Computed values

With LAK on r²SCAN geometries, we obtain for an In atom (bonded to 5 O; 2.87 Å from the defect) at interstitial H (charge -1; as H on metal; nearest metals Ga at 1.8 Å, In at 1.8 Å, In at 2.9 Å, Ga at 3.0 Å and Ga at 3.3 Å) in amorphous In-Ga-O with In:Ga = 2:1 (remark: such values missed their lab check, which had only other elements; a learned potential made the glass; usually not the lowest form at this charge) a ¹¹⁵In quadrupolar coupling constant C_Q of 269 MHz.
With CCSD(T)//ωB97X-D3(BJ), we obtain for the gas-phase dissociation SnH3(tBu) → SnH3 + tBu (remark: not checked against measurements) a BDE at 0 K of 2.60 eV.
With B2GP-PLYP-D3(BJ)//ωB97X-D3(BJ), we obtain for cleavage of the CF<sub>3</sub>–CH<sub>2</sub>I bond in gas-phase CF<sub>3</sub>CH<sub>2</sub>I (parent molecule: 1,1,1-trifluoro-2-iodoethane) (remark: not checked against measurements) a BDE at 0 K of 4.02 eV.
With r²SCAN+rVV10, we obtain for graphene-supported Al_4 cluster (most stable structure that is 3D or stands on the surface) a smallest Al-Al separation within the cluster of 2.52 Å, a shortest adsorbate–C(surface) distance of 2.41 Å, a Bader charge transfer from the cluster to the support (positive when the cluster loses electrons) of 0.40 e, a cluster net spin magnetic moment from Hirshfeld analysis of 1.5 Bohr magnetons and an E<sub>adh</sub> (vs. isolated cluster at its as-adsorbed geometry, positive if bound) of 0.53 eV.